First-principles data

formula & symmetry & system & theory & remark & result \\
\hline
NH$_{2}$/CoSi$_{2}$(111) adlayer system with Si termination & - & 1.12 nm² cell & rev-vdW-DF2 & not checked against measurements; the surface itself rearranges; may be far too high, as forms that rebuild the surface were set aside & mean energy of formation per adsorbate from NH$_{3}$(g) and H$_{2}$(g) at 17.0 per nm² 0.07 eV \\
InGaZnO$_{4}$ (R3m) containing 1.4×10²¹ cm⁻³ of Ge_Ga defects (11.1% of Ga sites) & - & crystal with Ga and Zn in separate layers, periodic array of neutral dopants, at the undoped r2SCAN lattice, no spin-orbit coupling & HSE06 on r2SCAN geometries & not checked against measurements & ε$_{F}$ − ε$_{c}$ 1.373 eV \\
clean Ru(0001) & - & reaction C2H5O* → C2H5* + O* at a full inhibitor layer of ethanol (bound by EtOH → C2H5O* + ½ H2; 5.7 per nm²), 1.57 nm² cell & optB88-vdW//r2SCAN+rVV10 & r2SCAN+rVV10 missed its lab check on layers' densities and losses; the reference surface relaxed to a lower form & activation energy E$_{a}$ 1.42 eV \\
Al-doped HfO2/SiO2 on Si(001) & - & O atom (bonded to 2 Si at 1.64 to 1.65 Å with an angle of 144°; 1.6 Å from the defect's centre; at the Si/SiO2 interface at the channel's lower face) at a Si dangling bond (backed by two Si and one O) (charge 0; spin moment 1 μB; 0.5 Å into the Si from the Si/SiO2 interface at the channel's lower face) in a stack & HSE06 ΔSCF & atoms' shifts narrowly missed their lab check; one small model of the interface; the mean of any spin-split line & O 1s BE shift vs. the mean BE inside defect-free a-SiO$_{2}$ on the channel's top surface -1.01 eV \\
freestanding (111)-oriented film of cubic ZrO$_{2}$ (P$\bar{4}$3m, 5 cation layers thick) & - & bare, held to its symmetry & r2SCAN+rVV10 & not checked against measurements; keeps its phase only while its symmetry is held & mean Bader charge of the cations in cation layer 1 from the higher-vacuum-level face 2.68 e; mean Bader charge of the cations in cation layer 2 from the higher-vacuum-level face 2.70 e; mean Bader charge of the cations in cation layer 3 from the higher-vacuum-level face 2.70 e; mean Bader charge of the cations in cation layer 4 from the higher-vacuum-level face 2.70 e; mean Bader charge of the cations in cation layer 5 from the higher-vacuum-level face 2.68 e \\
silanol-terminated alpha-cristobalite SiO$_{2}$ (101) surface, 4.9 OH nm⁻², all single silanols & - & etch step (*NH)2(*O)SiF + CH3F(g) → (*NH)(*O)SiF2 + *NH(CH3) (CH3F breaking the Si-N back bond; NH in place of two of the site's O neighbours), 1.63 nm² cell & transition-state theory on r2SCAN+rVV10 & this method missed its lab check on barriers; a lower path may exist & log10 of the reaction rate per free site (s⁻¹) from the gas at 1 Torr and 25 °C -41.5; log10 of the reaction rate per free site (s⁻¹) from the gas at 1 Torr and 250 °C -23.1; log10 of the reaction rate per free site (s⁻¹) from the gas at 1 Torr and 600 °C -13.0; log10 k$_{ads}$→TS (s⁻¹) at 25 °C, adsorbed state as reactant -39.0; log10 k$_{ads}$→TS (s⁻¹) at 250 °C, adsorbed state as reactant -17.6; log10 k$_{ads}$→TS (s⁻¹) at 600 °C, adsorbed state as reactant -6.1 \\
isolated F adatom on W(110) & - & - & r2SCAN+rVV10 & this method missed its lab check on barriers & lowest-barrier direction's hop activation energy 0.028 eV; activation energy for adatom hopping in the second easiest direction 0.179 eV \\
gaseous LuOF & - & name: fluorooxolutetium & ωB97M-V//ωB97X-D3(BJ) & - & cation relaxation energy (E$_{relaxed}$ − E$_{neutral}$ geometry) -0.54 eV; change in anion energy upon geometry optimization from the neutral structure -0.09 eV \\
gas-phase dissociative ionization e⁻ + Se(vinyl)Cl → Se(vinyl)⁺ (rearranged) + Cl + 2 e⁻ & - & - & PBE0-D3(BJ)//ωB97X-D3(BJ) & not checked against measurements; a ground state's spin is unsure & thermochemical onset at 0 K 11.06 eV \\
4H-SiC & P6$_{3}$mc, hexagonal & $\mathrm{Sb_{i}}$ migration, path: the lowest for long-range travel within one plane, charge +3 & DFT-HSE06 & a rival form or path lies close; not checked against measurements & migration volume (positive if pressure raises the barrier) 1.8 Å3; biaxial strain sensitivity of the activation energy for migration, (001) plane, tension positive -110 meV/%; (∂E$_{m}$/∂ε)_min over orientations, uniaxial stress along [100], tension positive -94 meV/%; upper limit over orientations of the slope of hopping barrier versus tensile strain, uniaxial loading along [100] 58 meV/% \\
Si-terminated C54-TiSi$_{2}$(111) slab with one Mg-for-Si substitution in its top atomic layer & - & axes a < b < c, Mg relaxes off the site & rev-vdW-DF2 & the clean surface is partly reconstructed & z(Mg) − z(top atoms of clean surface) 0.60 Å; shift of Mg from its lattice site 0.84 Å; closest magnesium–silicon contact distance 2.82 Å; closest magnesium–titanium contact distance 2.85 Å; partial charge on Mg from Bader analysis 0.97 e; maximum host-atom displacement 0.25 Å \\
CH3CCHC(CH2)O adsorbed on Si-terminated NiSi2(111) & - & - & rev-vdW-DF2 & - & Bader charge on the adsorbate (net) -2.20 e; adsorbate-induced work function change, one adsorbate per 1.15 nm² -0.27 eV; upper end of the adsorbate's harmonic vibrational spectrum 3003 cm⁻¹ \\
gaseous Nb(O)Me⁻ & - & quartet, anion of: methyloxoniobium & ωB97X-D3(BJ) & a ground state's spin is unsure & niobium–oxygen distance 1.726 Å; niobium–carbon distance 2.271 Å; ∠C–Nb–O 123 ° \\
amorphous TiO2 with 4.1 OH per nm² & - & reaction [C5H7O2]* + HfCl4 → Cl* + [C5H7O2]HfCl3* at a full inhibitor layer of acetylacetone (enol) (bound by Hacac + OH* → C5H7O2* + H2O; 2.0 per nm²), less one molecule per cell,, 1.46 nm² cell & HSE06-D3(BJ)//r2SCAN+rVV10 & not checked against measurements; from a constrained structure, not a true saddle; one patch of a glass that a learned potential made & apparent barrier (transition state vs. separated reactants) -1.36 eV; energy barrier with respect to the adsorbed state 0.60 eV \\
amorphous InGaZnO$_{4}$ (a-InGaZnO$_{4}$) & - & Ga atom (bonded to 5 O; 3.78 Å from the defect) at an O vacancy (charge +2; the missing O was bonded to 2 In and 1 Zn; nearest metals Zn at 2.1 Å, In at 2.2 Å, In at 2.4 Å, Ga at 3.1 Å and Ga at 3.4 Å) & HSE06 on r2SCAN geometries & such values missed their lab check; a learned potential made the glass & ⁷¹Ga quadrupole coupling C_Q (eQV_zz/h) 22.0 MHz \\
vacuum-separated Hf$_{0.5}$Zr$_{0.5}$O$_{2}$ (111) slab containing 5 cation planes and constructed from the non-centrosymmetric orthorhombic structure (space group Pca2_1) & - & polar axis c, Hf and Zr in alternate planes, with 1 × (O replaced by N on the positive face and O replaced by F on the negative face) per 45 Å² cell & r2SCAN+rVV10 & not checked against measurements & mean bond length of N bound to 4 cations (inside the film) 2.13 Å; mean Bader charge of N bound to 4 cations (inside the film) -1.64 e \\
excess Ru atom in non-crystalline La$_{2}$O$_{3}$ & - & mean over cells' lowest sites & DD-PBE0 on r2SCAN geometries & not checked against measurements; a learned potential made the glass; this method may prefer other sites & transition level ε(4+/3+) measured from the VBM 1.58 eV \\
gaseous WF3 & - & name: tungsten trifluoride & binary-encounter-Bethe (BEB) theory on Hartree-Fock orbitals with an ωB97M-V threshold & not checked against measurements; Hartree-Fock's electronic state may differ from DFT's; a ground state's spin is unsure & ionization rate constant K$_{iz}$ for Maxwellian electrons at T$_{e}$ = 2 eV 2.4e-16 m³/s; ionization rate constant K$_{iz}$ for Maxwellian electrons at T$_{e}$ = 3 eV 1.5e-15 m³/s; ionization rate constant K$_{iz}$ for Maxwellian electrons at T$_{e}$ = 5 eV 8.6e-15 m³/s; ionization rate constant K$_{iz}$ for Maxwellian electrons at T$_{e}$ = 10 eV 4.3e-14 m³/s \\
sinoite (Si$_{2}$N$_{2}$O) & - & Si-site Sn ($\mathrm{Sn_{Si}}$), net spin 1 μB at charge -1 and 0 μB at charge -2 & DD-r2SCAN & one charge is never the lowest (negative U); one vibration describes it poorly; such barriers missed their lab check, and real ones can be far lower & classical barrier to electron trapping by the defect in charge state -1, from configuration-coordinate curves 0.17 eV; Marcus barrier for conduction-band electron capture by the -1 charge state 0.02 eV; activation barrier for capture of a hole at charge -2, Marcus model 1.30 eV \\
*CH$_{3}$C(CH$_{2}$)NH$_{2}$ → *CH$_{2}$C(CH$_{2}$)NH$_{2}$ + *H on theta-CuAl$_{2}$(001) (Al-terminated) & - & - & rev-vdW-DF2 & not checked against measurements & reaction energy for separately adsorbed reactants and products 0.64 eV \\
Si$_{0.5}$Ge$_{0.5}$(100)-2×1 with 1 ML of H (one on every dimer atom) & - & surface Si atom (bonded to H and 3 Ge; level with the surface's top heavy atom) & r2SCAN on r2SCAN+rVV10 geometries & one random arrangement of the alloy & Bader effective charge of silicon in the ground state 0.93 e; Bader charge of Si with the core hole (hole charge included) -0.06 e \\
Al$_{2}$O$_{3}$/GaN(0001) & - & Al atom (bonded to 3 O at 1.68 to 1.73 Å; 2.0 Å from the defect's centre; 4.6 Å into the amorphous Al2O3 from the interface at the Ga face (0001) of GaN) at an O vacancy (charge +2; 4.8 Å into the amorphous Al2O3 from the interface at the Ga face (0001) of GaN) in a stack & HSE06 ΔSCF & atoms' shifts narrowly missed their lab check; one small model of the interface; the glass has partly ordered; includes a wider rearrangement of the stack; the frozen core made Al's shifts 12% off in test molecules; not converged with the cell's size & ΔBE(Al 2p) vs. the interior mean of defect-free amorphous Al$_{2}$O$_{3}$ 1.67 eV \\
(001)-oriented ferroelectric PbTiO$_{3}$ film (P4mm) sandwiched between short-circuited rhodium-terminated RhAl(001) electrodes & - & 16 cation planes thick, ending in TiO2 below and PbO above, CsCl-type RhAl strained to fit the film, abrupt single-domain model & TASK on r2SCAN+rVV10 geometries & not checked against measurements; the electrode is strained by up to 7.8%; carriers spilled into the film in r2SCAN+rVV10, so barriers and fields reflect a pinned band edge, not the interface; such voltages were far off in lab checks, mostly with the wrong sign & built-in potential at zero displacement field (top minus bottom electron barrier) 0.56 V \\
tetragonal (P42/nmc) HfO2 & - & clamped to the polar phase's (101) plane at +2% biaxial strain, in its own lowest orientation & DFT-r2SCAN & not checked against measurements; the tetragonal cell is distorted, and is tetragonal only on average & ⟨ε$_{∞}$⟩ 4.68 \\